DFT results

* V2Mo2Ge3Si5 (Amm2): SCAN (remark: doubtful: it includes the strain energy of another functional's geometry) formation energy from the elements -0.30 eV atom⁻¹
* Ag2PbAsI (P3m1, #156): MACE-MPA-0 (machine-learned potential) formation energy from the elements -0.16 eV atom⁻¹
* SnSSe, isolated sheet: PET-OMat-S (machine-learned potential) formation energy from the elements -0.36 eV atom⁻¹
* SnPtS2Se2 (Pm, #6): PBE+D3(BJ) formation energy from the elements -0.44 eV atom⁻¹
* YAlO3 (R32, #155): r²SCAN (remark: doubtful: it includes the strain energy of another functional's geometry) formation energy from the elements -3.44 eV atom⁻¹; vs expt.: YAlO3 (perovskite, Pnma): formation enthalpy = -1813.4 kJ/mol (298 K)
* Li2CdPb (F-43m): revPBE formation energy from the elements -0.23 eV atom⁻¹
* ordered CuInSe0.5S1.5 (C2, #5): AM05 (remark: doubtful: it includes the strain energy of another functional's geometry) formation energy from the elements -0.43 eV atom⁻¹
* NbW2MoSe8 (P3m1, #156): r²SCAN (remark: doubtful: it includes the strain energy of another functional's geometry) formation energy from the elements -0.71 eV atom⁻¹
* ordered W0.75Mo0.25O3 (R-3, #148): PBE formation energy from the elements -2.08 eV atom⁻¹
* ordered Zr0.5Ti0.5GeSi (F222, #22): PBE formation energy from the elements -0.48 eV atom⁻¹
* CdSnO3 (C2/m): PBE formation energy from the elements -1.35 eV atom⁻¹
* ordered Ba0.5Sr0.5ZrO3 (P4/mmm, #123): SevenNet-0+D3(BJ) (machine-learned potential) formation energy from the elements -3.33 eV atom⁻¹
* InLaNb2O7 (I-4m2, #119): SevenNet-l3i5 (machine-learned potential) formation energy from the elements -2.54 eV atom⁻¹
* AlCu (Pm-3m, #221): PBEsol formation energy from the elements -0.16 eV atom⁻¹; vs expt.: AlCu (η2, C2/m): formation enthalpy = -39.9 kJ/mol, or -0.207 eV/atom
* Gd2Au2GaSb (P-6m2, #187): r²SCAN (remark: doubtful: it includes the strain energy of another functional's geometry) formation energy from the elements -0.82 eV atom⁻¹
* In2NP (P3m1, #156): PBEsol formation energy from the elements 0.06 eV atom⁻¹
* Ga3PAs2 (P3m1, #156), P3m1 order with 33% unlike pairs: PBEsol formation energy from the elements -0.33 eV atom⁻¹
* B2 CaTl: PBEsol formation energy from the elements -0.51 eV atom⁻¹; vs expt.: formation enthalpy = -163.2 kJ/mol, or -0.8457 eV/atom
* Li6MgO4 (P6_3mc, #186): PBEsol (remark: doubtful: it includes the strain energy of another functional's geometry) formation energy from the elements -1.91 eV atom⁻¹
* Pb2SiN2Cl2 (C2/m, #12): PBE formation energy from the elements -0.37 eV atom⁻¹
* CuGaO2 (R3m, #160): LDA formation energy from the elements -1.34 eV atom⁻¹
* Ag3Cu3Sn2 (Pm): WC (remark: doubtful: it includes the strain energy of another functional's geometry) formation energy from the elements 0.02 eV atom⁻¹
* Hf2TiSiO8 (I-4m2, #119): r²SCAN formation energy from the elements -3.52 eV atom⁻¹
* SrPbBr4 (P4/nmm, #129): vdW-DF-C09 formation energy from the elements -1.81 eV atom⁻¹